Calculated properties

[r²SCAN+U] Cs₄MnF₆ in R3̄c, no. 167: effective mass of electrons in the (001) plane = 0.52 m_e, effective mass of electrons along the crystallographic c axis = 0.50 m_e
[r2SCAN meta-GGA] Ca₂InGaF₈ in P2/m, no. 10: electron eff. mass (8° off the (100) normal) = 0.50 m_e, electron m* at 8° relative to the c axis = 0.96 m_e, me* along b = 1.9 m_e
[r²SCAN+rVV10] Na₂PrErTe₄ in P2/m, no. 10: me* along b = 0.37 m_e, effective mass of electrons normal to the (100) plane = 0.45 m_e, effective mass of electrons along the crystallographic c axis = 0.70 m_e
[r2SCAN meta-GGA] CuScSnS3 in Pnma: me* along b = 0.62 m_e, conduction-band effective mass along a = 1.8 m_e, effective mass of electrons along the crystallographic c axis = 2.2 m_e
[r2SCAN meta-GGA] barium dititanate in Pnma, no. 62: me* along b = 1.3 m_e, effective mass of electrons along the crystallographic c axis = 2.2 m_e, conduction-band effective mass along a = 7.6 m_e
[r²SCAN+rVV10] C₁₂H₁₂CrO₆ in R3c, no. 161: effective mass of electrons in the (001) plane = 31 m_e, effective mass of electrons along the crystallographic c axis = 4.6 m_e
[r²SCAN+rVV10] C11H10O3 in P21: electron effective mass me* at 21° from a = 4.5 m_e, me* along b = 5.9 m_e, me* (7° from [101]) = 21 m_e
[r2SCAN meta-GGA] CsTl₂Cu₂F₇ in Immm, no. 71: conduction-band effective mass along a = 5.9 m_e, me* along b = 8.2 m_e, effective mass of electrons along the crystallographic c axis = 12 m_e
[r²SCAN+rVV10] C₂₄H₂₆Br₂Si₂ in P1̄, no. 2: electron eff. mass (22° off the (100) normal) = 18 m_e, me* (12° from [11̄1̄]) = 24 m_e
[r2SCAN meta-GGA] RbZn₂(SeO₃)₂(OH) in P1̄, no. 2: me* (17° from [111]) = 1.8 m_e, me* (15° from [111̄]) = 2.5 m_e, me* (13° from [11̄0]) = 5.9 m_e
[r²SCAN+rVV10] Cs₂CeAg₂Se₄ in C2/m, no. 12: me* along b = 8.8 m_e
[r²SCAN+U] KFe(SeO₄)₂ in R3̄, no. 148: effective mass of electrons in the (001) plane = 9.6 m_e
[r²SCAN+U+rVV10] HgTi₂Br₆ in C2/m, no. 12: me* along b = 3.9 m_e, electron eff. mass (18° off the (100) normal) = 4.5 m_e, electron m* at 18° relative to the c axis = 7.6 m_e
[r²SCAN+rVV10] SrB₂Cl₈ in C2/c, no. 15: effective mass of electrons along the crystallographic c axis = 1.9 m_e, effective mass of electrons normal to the (100) plane = 3.8 m_e, me* along b = 4.5 m_e
[r²SCAN+U+rVV10] Na₅TiCl₈ in Cmmm, no. 65: effective mass of electrons along the crystallographic c axis = 11 m_e, conduction-band effective mass along a = 13 m_e, me* along b = 13 m_e
[r²SCAN+U] Ca₂SnVO₆ in P2₁/c, no. 14: electron effective mass me* at 6° from a = 5.3 m_e, me* along b = 5.6 m_e, electron effective mass at 6° from c* = 8.8 m_e